{"compound": "amorphous SiO2 surface with an OH density of 4.1 nm⁻²", "system": "reaction [C4H12NSi]* + CoCp(CO)2 → [C4H12NSi]Co(C5H5)(CO)* + CO (CoCp(CO)2 = dicarbonyl(cyclopentadienyl)cobalt) at a full inhibitor layer of bis(dimethylamino)dimethylsilane (bound by SiMe2(NMe2)2 + H* → SiC4H12N* + C2H7N; 2.1 per nm²), 1.45 nm² cell, gas at 10 Pa", "method": "transition-state theory on r2SCAN+rVV10", "remark": "not checked against measurements; one patch of a glass that a learned potential made; the slab has a lower form; with estimated vibrations", "log10 of the first-order rate constant for desorption of the gaseous product in s⁻¹ at 250 °C": 12.9, "log10 of the probability of reaction per gas-surface collision at 250 °C": -18.5}
{"compound": "clean Ru(0001)", "system": "reaction C2H5S* + H2O → C2H6S + OH* at a full inhibitor layer of diethyl sulfide (bound by Et2S → C2H5S* + C2H5*; 2.5 per nm²), 1.57 nm² cell, gas at 10 Pa", "method": "transition-state theory on r2SCAN+rVV10", "remark": "this method missed its lab check on layers' densities and losses; the reference surface relaxed to a lower form", "log10 of the first-order rate constant for desorption of the gaseous product in s⁻¹ at 250 °C": 6.1, "log10 of the probability of reaction per gas-surface collision at 250 °C": -16.3}
{"compound": "pristine TiN(100)", "system": "reaction [C6H6N]* + GaMe3 → Me* + [C6H6N]GaMe2 (GaMe3 = trimethylgallium) at a full inhibitor layer of aniline (bound by aniline → C6H6N* + ½ H2; 4.5 per nm²), less one molecule per cell,, 1.78 nm² cell, gas at 10 Pa", "method": "transition-state theory on r2SCAN+rVV10", "remark": "not checked against measurements; with estimated vibrations", "log10 of the first-order rate constant for desorption of the gaseous product in s⁻¹ at 250 °C": 7.2, "log10 of the probability of reaction per gas-surface collision at 250 °C": -12.5}
{"compound": "amorphous HfO2 with 6.7 OH per nm²", "system": "reaction [C4H10O3P]H* + HfI4 → [C4H10O3P]HfI3* + HI at a full inhibitor layer of butylphosphonic acid (bound by BuPO3H2 + OH* → PC4H10O3* + H2O; 3.3 per nm²), 1.19 nm² cell, gas at 10 Pa", "method": "transition-state theory on optB88-vdW//r2SCAN+rVV10", "remark": "not checked against measurements; one patch of a glass that a learned potential made; with estimated vibrations", "log10 of the first-order rate constant for desorption of the gaseous product in s⁻¹ at 250 °C": 9.9}